Computed values

Calculations on WSe2 (6 layers) in stacking configuration AbA→BcB→CaC→AbA→BcB→AbA (stacking listed bottom to top, anions in uppercase) with HSE06 on r2SCAN+rVV10 geometries (remark: not checked against measurements) yield a calculated E_gap of 1.57 eV.
With RPBE, we obtain for diffusion of the interstitial C along the coincidence interface of tetragonal WSi2(110) with Ta-terminated WC-type TaN(0001) (4:9 supercell match, relative rotation 0.2°, with the strain (3.1% and 2.3%) applied to TaN) (remark: the same calculation in r2SCAN missed its lab check; an idealized interface) an E_segr vs the same defect in bulk WSi2 (<0 = bound) of -4.03 eV.
With transition-state theory on r2SCAN+rVV10, we obtain for one Ar atom in CaMgSi2O6 glass (at one cell's bottleneck, in a ring of 1 Ca, 2 Mg, 3 Si and 6 O atoms, centred 1.97 Å from the nearest atom of the undisturbed glass, closest contact Ar to O 2.52 Å) (remark: not checked against measurements; a learned potential made the glass; bonds of the glass change; uncertain by an order of magnitude or more; a real film may be far more permeable) a log_10 of the 25 °C dilute-gas permeability through that cell, expressed in mol s⁻¹ m⁻¹ Pa⁻¹ of -55.5, a log_10 of the 200 °C dilute-gas permeability through that cell, expressed in mol s⁻¹ m⁻¹ Pa⁻¹ of -40.3, a log_10 of the 400 °C dilute-gas permeability through that cell, expressed in mol s⁻¹ m⁻¹ Pa⁻¹ of -32.5 and a log_10 of the 900 °C dilute-gas permeability through that cell, expressed in mol s⁻¹ m⁻¹ Pa⁻¹ of -24.7.
With r2SCAN+rVV10, we obtain for a surface Mo atom (bonded to 10 Mo, and to 2 C and Co of the adsorbate; 0.1 Å below the adsorbate-free surface's top heavy atom; one of 2 alike) beside intact adsorbed dicobalt hexacarbonyl tert-butylacetylene on bare Mo(110) (coverage 0.65 per nm²) (remark: partly dissociated, with a bond stretched by over 18%) a smallest bond length d(Mo–Mo) of 2.60 Å, a maximum bond distance r_max(Mo–Mo) of 3.18 Å, a shortest Mo(surface)–C(adsorbate) bond length of 2.19 Å, a length of the longest molybdenum–carbon bond to the adsorbed species of 2.20 Å and a substrate–adsorbate bond distance d(Mo–Co) of 2.58 Å.
With HSE06-D3(BJ)//r2SCAN+rVV10 with a CCSD(T) cluster correction, we obtain for the reaction GeH3(g) + H* → GeH4(g) (abstraction by a radical) at a surface Ge atom on H-passivated Ge(001)-(2×1) (2.56 nm² surface cell) (remark: r2SCAN+rVV10 missed its lab check on barriers; no saddle was found; the barrier from the intact adsorbed state is unknown) an energetic span δE, max(Ej − Ei) with state j after state i, desorption included of 0.31 eV.
With r2SCAN on r2SCAN+rVV10 geometries, we obtain for a surface Hf atom (bonded to 6 O, and to N of the adsorbate; 1.1 Å below the adsorbate-free surface's top heavy atom) beside intact adsorbed NF3 on bare monoclinic HfO2(-111) (coverage 0.76 per nm²) (remark: at best metastable, as a reacted form is lower) a Bader charge on Hf in the ground state of 2.63 e and a Bader charge on Hf in the core-hole state, including the charge of the hole of 2.75 e.
Calculations on C(N)-V(Al) in aluminium nitride (total magnetization (μB): 0 for q = 0, 1 for q = -1, metastable minimum for q = 0) with HISS (remark: one charge is never the lowest (negative U); the same atoms are lower as another defect; a lower electronic state was found; such values missed their lab check) yield an E_rel (q = 0, from the q = -1 geometry) of 0.48 eV, a Huang–Rhys factor in charge state 0, starting from the geometry of charge state -1 of 8.0, a ħΩ (charge 0, 0/-1 configuration coordinate) of 45 meV, an E_rel (q = -1, from the q = 0 geometry) of 0.66 eV, a Huang–Rhys factor in charge state -1, starting from the geometry of charge state 0 of 9.4 and a ħΩ (charge -1, 0/-1 configuration coordinate) of 61 meV.
With r2SCAN+rVV10, we obtain for an unsupported orthorhombic GeO2(001) film (α-PbO2 type, Pbcn, 8 cation layers) (Miller indices referred to a 4.3 × 5.3 × 4.8 Å cell, clean surface) (remark: not checked against measurements; the k-mesh can miss a band edge) a depth of the bulk conduction band minimum below the mean vacuum level of the two faces of 6.30 eV.
Calculations on interstitial H near the interface of amorphous Al2O3 on bixbyite In2O3(001) (7.3 Å into the bixbyite In2O3 from interface 1, bonded to 1 O at charge +1, bonded to 2 In at charge -1) with HSE06 (remark: one site in one model; one charge is only metastable; its depth differs with its charge; this method missed its lab check) yield a thermodynamic charge-state transition energy (+1/-1) measured from the valence band top of amorphous Al2O3 of 3.89 eV and an EC − Et (+1/-1, a-Al2O3) of 1.55 eV.
Calculations on an In atom (in C2H6In; bonded to 2 C, and to 3 Cu of the surface) of the adsorbed product of the step InMe3 → InMe2* + Me* on uncovered (111) face of copper (surface coverage 1.14 nm⁻²) with r2SCAN on r2SCAN+rVV10 geometries (remark: the product may have lower forms) yield a Bader charge on In in the ground state of 0.90 e, a Bader charge on In in the core-hole state, including the charge of the hole of 0.94 e and a Bader electron gain ΔN of the adsorbate in response to core ionization (overestimates the transferred charge) of 0.93.
With TASK, we obtain for a missing sulfur atom with 2 added hydrogen atoms near the monolayer-MoS2/amorphous-Al2O3 interface (z = 1.5 Å into the MoS2 monolayer, with z = 0 at interface 1) (remark: one site in one model; one charge is only metastable; the same calculation in HSE06 missed its lab check) an ε(0/-1) − E_VBM (monolayer MoS2) of 2.09 eV.
With LAK on r2SCAN geometries, we obtain for an O atom (bonded to 3 In and 1 Zn; 2.71 Å from the defect) at an O vacancy holding two H (charge 0; as two H on metals; the missing O was bonded to 3 In and 1 Zn; nearest metals In at 2.0 Å, Zn at 2.1 Å, In at 2.2 Å, In at 2.3 Å and Zn at 3.6 Å) in amorphous 2:1:2 indium-gallium-zinc oxide (remark: such values missed their lab check; a learned potential made the glass) a ¹⁷O quadrupolar coupling constant C_Q of -2.33 MHz.
With rev-vdW-DF2, we obtain for an ordered monolayer of the thiol C10H5F17S (R-SH → RS* + ½ H2, R = 1H,1H,2H,2H-perfluorodecyl) on bare TiC(100) surface (molecular coverage 3.06 nm⁻², 2 per periodic cell) (remark: this kind of calculation missed its lab check; such changes were mostly too negative) a Φ_coated − Φ_uncoated of -0.15 eV.
With rev-vdW-DF2, we obtain for the surface step Ir(acac)(CO)2* → Ir(CO)2* + acac* on the iridium (211) surface predosed with 5.5 H per nm² (1.82 nm² cell, acac: acetylacetonate) (remark: this method missed its lab check on clean surfaces' barriers; an adsorbed state may be short-lived) a barrier height from the adsorbed reactant to the transition state of 0.27 eV.
Calculations on interstitial Ar in CoSi2 (Fm-3m) (most stable site, Ar takes a site of Co and pushes that atom out, Ar next to 8 Si and 1 Co, host Co displaced off the lattice sites, Ar taken from Ar gas) with RPBE on rescaled r2SCAN geometries (remark: not checked against measurements) yield an energy of solution ΔE_sol (ZPE not included) of 7.56 eV and a zero-point-corrected dissolution energy (zero-point term from r²SCAN) of 7.60 eV.
Calculations on the reaction SiCl3* + H* → SiCl2* + HCl(g) (elimination from an adsorbed fragment; the group's Cl leaves with the other site's H) at two neighbouring atoms of a step's edge (Si-SiCl3 and Si-H) on otherwise H-covered Si(001)-(2×1) with SB steps (nonrebonded) (4.73 nm² surface cell) with transition-state theory on r2SCAN+rVV10 (remark: not checked against measurements; a lower path may exist) yield a common logarithm of the reaction rate constant over the barrier (s⁻¹) at T = 400 °C of -9.1, a common logarithm of the reaction rate constant over the barrier (s⁻¹) at T = 600 °C of -3.8, a common logarithm of the reaction rate constant over the barrier (s⁻¹) at T = 800 °C of -0.4 and a common logarithm of the reaction rate constant over the barrier (s⁻¹) at T = 1000 °C of 1.9.